Calculated properties

r²SCAN gives orthorhombic MgHf₂O₅ (Cmcm, No. 63) (calculated at 600 K) a lattice thermal conductivity (kL) of 5.2 W m⁻¹ K⁻¹, a lattice thermal conductivity κl in the absence of isotopic disorder of 5.2 W m⁻¹ K⁻¹, a lattice thermal conductivity of a polycrystal with 100 nm grains of 3.4 W m⁻¹ K⁻¹, a thermal diffusivity of the lattice of 1.8 mm²/s, an isochoric heat capacity per unit volume of 2.89 MJ/(m³ K) and an anharmonic linewidth/frequency (heat-capacity-weighted, %) of 5.4.

r²SCAN gives tetragonal NaCuO (I4/mmm, No. 139) (calculated at 300 K) a lattice thermal conductivity (kL) of 5.2 W m⁻¹ K⁻¹, a lattice thermal conductivity κl in the absence of isotopic disorder of 5.3 W m⁻¹ K⁻¹, a lattice thermal conductivity of a polycrystal with 100 nm grains of 3.7 W m⁻¹ K⁻¹, a thermal diffusivity of the lattice of 2.2 mm²/s, an isochoric heat capacity per unit volume of 2.35 MJ/(m³ K) and an anharmonic linewidth/frequency (heat-capacity-weighted, %) of 1.7.

r²SCAN predicts that KSmP4O12 (C2/c) (at 300 K) has a κ_lat (a axis) of 1.3 W m⁻¹ K⁻¹, a κL,b of 1.1 W m⁻¹ K⁻¹ and a lattice thermal conductivity κl in the c direction of 1.1 W m⁻¹ K⁻¹.

r2SCAN+U gives tetragonal Sr₃Cr₂O₆ (I4/mmm, No. 139) (calculated at 600 K) a κ_lat (a axis) of 3.2 W m⁻¹ K⁻¹, a κL,b of 3.2 W m⁻¹ K⁻¹ and a lattice thermal conductivity κl in the c direction of 1.9 W m⁻¹ K⁻¹.

r²SCAN gives SrRuIrO6 (P312) (at 300 K) a κ_lat (a axis) of 7.0 W m⁻¹ K⁻¹, a κL,b of 7.0 W m⁻¹ K⁻¹ and a lattice thermal conductivity κl in the c direction of 3.3 W m⁻¹ K⁻¹.

r²SCAN predicts that BiF3 (Pnma) (at 300 K) has a lattice thermal conductivity (kL) of 1.8 W m⁻¹ K⁻¹, a lattice thermal conductivity κl in the absence of isotopic disorder of 1.8 W m⁻¹ K⁻¹, a lattice thermal conductivity of a polycrystal with 100 nm grains of 1.7 W m⁻¹ K⁻¹, a thermal diffusivity of the lattice of 0.67 mm²/s, an isochoric heat capacity per unit volume of 2.71 MJ/(m³ K) and an anharmonic linewidth/frequency (heat-capacity-weighted, %) of 7.9.

r2SCAN+U predicts that monoclinic CaCoGe₂O₆ (C2/c, No. 15) (calculated at 300 K) has a lattice thermal conductivity (kL) of 5.3 W m⁻¹ K⁻¹, a lattice thermal conductivity κl in the absence of isotopic disorder of 5.3 W m⁻¹ K⁻¹, a lattice thermal conductivity of a polycrystal with 100 nm grains of 3.9 W m⁻¹ K⁻¹, a thermal diffusivity of the lattice of 2.0 mm²/s, an isochoric heat capacity per unit volume of 2.60 MJ/(m³ K) and an anharmonic linewidth/frequency (heat-capacity-weighted, %) of 2.0.

r²SCAN gives orthorhombic RbBa₂BiO₅ (Immm, No. 71) (calculated at 300 K) a κ_lat (a axis) of 2.2 W m⁻¹ K⁻¹, a κL,b of 1.6 W m⁻¹ K⁻¹ and a lattice thermal conductivity κl in the c direction of 1.6 W m⁻¹ K⁻¹.

r2SCAN+U predicts that monoclinic Mn₃Cr₃O₈ (C2/m, No. 12) (calculated at 300 K) has a lattice thermal conductivity (kL) of 23 W m⁻¹ K⁻¹, a lattice thermal conductivity κl in the absence of isotopic disorder of 23 W m⁻¹ K⁻¹, a lattice thermal conductivity of a polycrystal with 100 nm grains of 11 W m⁻¹ K⁻¹, a thermal diffusivity of the lattice of 7.9 mm²/s, an isochoric heat capacity per unit volume of 2.85 MJ/(m³ K) and an anharmonic linewidth/frequency (heat-capacity-weighted, %) of 0.82.

r2SCAN+rVV10 predicts that orthorhombic Sr₃P₄ (Fdd2, No. 43) (calculated at 600 K) has a κ_lat (a axis) of 1.4 W m⁻¹ K⁻¹, a κL,b of 1.2 W m⁻¹ K⁻¹ and a lattice thermal conductivity κl in the c direction of 1.5 W m⁻¹ K⁻¹.

r2SCAN+rVV10 predicts that trigonal GaSiS₃ (P3̄1m, No. 162) (calculated at 600 K) has a lattice thermal conductivity (kL) of 1.8 W m⁻¹ K⁻¹, a lattice thermal conductivity κl in the absence of isotopic disorder of 1.8 W m⁻¹ K⁻¹, a lattice thermal conductivity of a polycrystal with 100 nm grains of 1.4 W m⁻¹ K⁻¹, a thermal diffusivity of the lattice of 0.90 mm²/s, an isochoric heat capacity per unit volume of 1.99 MJ/(m³ K) and an anharmonic linewidth/frequency (heat-capacity-weighted, %) of 7.4.

r2SCAN+U gives CoVO4 (Cmcm) (at 300 K) a lattice thermal conductivity (kL) of 35 W m⁻¹ K⁻¹, a lattice thermal conductivity κl in the absence of isotopic disorder of 35 W m⁻¹ K⁻¹, a lattice thermal conductivity of a polycrystal with 100 nm grains of 18 W m⁻¹ K⁻¹, a thermal diffusivity of the lattice of 13 mm²/s, an isochoric heat capacity per unit volume of 2.67 MJ/(m³ K) and an anharmonic linewidth/frequency (heat-capacity-weighted, %) of 0.70.

r²SCAN gives alpha-SmB₃O₆ (calculated at 600 K) a lattice thermal conductivity (kL) of 3.2 W m⁻¹ K⁻¹, a lattice thermal conductivity κl in the absence of isotopic disorder of 3.3 W m⁻¹ K⁻¹, a lattice thermal conductivity of a polycrystal with 100 nm grains of 3.0 W m⁻¹ K⁻¹, a thermal diffusivity of the lattice of 0.94 mm²/s, an isochoric heat capacity per unit volume of 3.39 MJ/(m³ K) and an anharmonic linewidth/frequency (heat-capacity-weighted, %) of 3.9.

r²SCAN gives α-Ti (calculated at 600 K) (remark: metallic, and in good metals electrons carry most of the heat; by r2SCAN, their part is 16 W/(m K) at 300 K; the lattice part leaves out scattering by electrons, so may be too high) a κ_lat (a axis) of 7.4 W m⁻¹ K⁻¹, a κL,b of 7.4 W m⁻¹ K⁻¹ and a lattice thermal conductivity κl in the c direction of 8.4 W m⁻¹ K⁻¹.

r²SCAN gives rhombohedral Ba₆SrZr(BO₃)₆ (R3̄, No. 148) (calculated at 600 K) a κ_lat (a axis) of 0.90 W m⁻¹ K⁻¹, a κL,b of 0.90 W m⁻¹ K⁻¹ and a lattice thermal conductivity κl in the c direction of 1.1 W m⁻¹ K⁻¹.

r2SCAN+U gives NaSrFeF6 (P212121) (at 300 K) a κ_lat (a axis) of 0.89 W m⁻¹ K⁻¹, a κL,b of 0.78 W m⁻¹ K⁻¹ and a lattice thermal conductivity κl in the c direction of 0.85 W m⁻¹ K⁻¹.

r²SCAN gives orthorhombic AgCrHfS₄ (Imma, No. 74) (calculated at 600 K) a κ_lat (a axis) of 1.9 W m⁻¹ K⁻¹, a κL,b of 1.7 W m⁻¹ K⁻¹ and a lattice thermal conductivity κl in the c direction of 1.2 W m⁻¹ K⁻¹.

r2SCAN+U predicts that Zn2GaV3O8 (R-3) (at 300 K) has a κ_lat (a axis) of 23 W m⁻¹ K⁻¹, a κL,b of 23 W m⁻¹ K⁻¹ and a lattice thermal conductivity κl in the c direction of 24 W m⁻¹ K⁻¹.

r²SCAN gives tetragonal ordered Hf₀.₅Ti₀.₅SiO₄ (I4̄m2, No. 119) (calculated at 600 K) a κ_lat (a axis) of 5.3 W m⁻¹ K⁻¹, a κL,b of 5.3 W m⁻¹ K⁻¹ and a lattice thermal conductivity κl in the c direction of 4.9 W m⁻¹ K⁻¹.

r²SCAN gives trigonal MgZn₂As₂ (P3̄m1, No. 164) (calculated at 300 K) a lattice thermal conductivity (kL) of 2.4 W m⁻¹ K⁻¹, a lattice thermal conductivity κl in the absence of isotopic disorder of 2.4 W m⁻¹ K⁻¹, a lattice thermal conductivity of a polycrystal with 100 nm grains of 1.9 W m⁻¹ K⁻¹, a thermal diffusivity of the lattice of 1.2 mm²/s, an isochoric heat capacity per unit volume of 2.08 MJ/(m³ K) and an anharmonic linewidth/frequency (heat-capacity-weighted, %) of 5.7.

r2SCAN+U predicts that orthorhombic YCrTiO₅ (Pbam, No. 55) (calculated at 300 K) has a κ_lat (a axis) of 3.7 W m⁻¹ K⁻¹, a κL,b of 6.5 W m⁻¹ K⁻¹ and a lattice thermal conductivity κl in the c direction of 5.5 W m⁻¹ K⁻¹.

r2SCAN+rVV10 predicts that cubic Ba₂AuP (Fm3̄m, No. 225) (calculated at 300 K) has a lattice thermal conductivity (kL) of 1.3 W m⁻¹ K⁻¹, a lattice thermal conductivity κl in the absence of isotopic disorder of 1.3 W m⁻¹ K⁻¹, a lattice thermal conductivity of a polycrystal with 100 nm grains of 1.1 W m⁻¹ K⁻¹, a thermal diffusivity of the lattice of 0.94 mm²/s, an isochoric heat capacity per unit volume of 1.36 MJ/(m³ K) and an anharmonic linewidth/frequency (heat-capacity-weighted, %) of 3.5.

r2SCAN+rVV10 gives monoclinic Cu₂ZnGeTe₃S (Cm, No. 8) (calculated at 300 K) a κ_lat (a axis) of 7.4 W m⁻¹ K⁻¹, a κL,b of 7.4 W m⁻¹ K⁻¹ and a lattice thermal conductivity κl in the c direction of 6.7 W m⁻¹ K⁻¹.

r2SCAN+U gives orthorhombic TbCoO₃ (calculated at 600 K) a κ_lat (a axis) of 4.5 W m⁻¹ K⁻¹, a κL,b of 4.7 W m⁻¹ K⁻¹ and a lattice thermal conductivity κl in the c direction of 4.7 W m⁻¹ K⁻¹.